Formula, Space group, Case, Method, Remark, Result
monoclinic ZrO2, -, "La–Ga defect pair (La_Zr–Ga_Zr), charge -2, atom: O with 1 Ga at 1.89 Å, 1 Zr at 2.06 Å and 1 La at 2.30 Å, 1.9 Å from the defect", DFT (r2SCAN), -, O Bader charge q (ground state) -1.31 e; shift in the QTAIM atomic charge of O from its value in the defect-free crystal -0.01 e
Ni, Fm-3m, "freestanding NW (wire axis ∥ [111], D = 0.56 nm), periodic cell containing 14 atoms", DFT (PBEsol), a lower magnetic state may have been missed, maximum atomic magnetic moment 0.83 Bohr magnetons; minimum local magnetic moment (negative if antiparallel to the largest) 0.70 Bohr magnetons; signed sum of atomic magnetic moments in the 14-atom cell 10.76 Bohr magnetons
clean Si(100)-p(2×2) surface with asymmetric dimers, -, "Cl atom (in Cl3Si; bonded to Si; one of 3 alike) of the adsorbed product of the step SiCl3* → SiCl2* + Cl* (earlier: Si2Cl6 dissociates at its bond to SiCl3; SiCl3 = trichlorosilyl), adsorption density 0.85 nm⁻²", PBEsol ΔSCF on r2SCAN+rVV10 geometries, not checked against measurements; the product may have lower forms, "E_B(Cl 2p3/2) − E_B(Cl 2p3/2, Cl bonded to Si in Si2Cl6 gas) -1.84 eV"
β-Si3N4, -, "substitutional Rh on the Si site (Rh_Si), Q = 0, S = 1/2, point group ~Cs", hybrid DFT (HSE06), -, integrated spin density summed over all N sites 0.39 electrons; integrated spin density summed over all Rh sites 0.57 electrons; integrated spin density summed over all Si sites 0.04 electrons